Computed values

Q: What does DFT-HSE06 give for an O vacancy near the interface of SiO$_{2}$ on Si-strained Si$_{0.75}$Ge$_{0.25}$(110) (2.6 Å deep in the a-SiO$_{2}$ layer measured from interface 2, bonded to 2 Si) (remark: one site in one model; a metastable level; the carrier is trapped on other atoms nearby; its rebonding leaves an atom further out short of a bond; this method missed its lab check)?
A: The (+2/+1) charge transition level above the VBM of Si$_{0.75}$Ge$_{0.25}$ is 0.00 eV, the energy from the +2/+1 defect transition level up to the Si$_{0.75}$Ge$_{0.25}$ CBM is 0.89 eV, the thermodynamic charge-state transition energy (+2/+1) measured from the valence band top of amorphous SiO$_{2}$ is 3.87 eV and the (+2/+1) charge transition level below the CBM of amorphous SiO$_{2}$ is 3.61 eV.

Task: estimate the HISS result for N on Si's site near the interface of pseudomorphic Si0.75Ge0.25 on Si(001) (3.7 Å into the Si from interface 1, at a site bonded to 4 Si) (remark: one site in one model; the same calculation in HSE06 missed its lab check).
Answer: (+1/0) charge transition level above the VBM of Si$_{0.75}$Ge$_{0.25}$ 0.19 eV and (0/-1) charge transition level above the VBM of Si$_{0.75}$Ge$_{0.25}$ 0.91 eV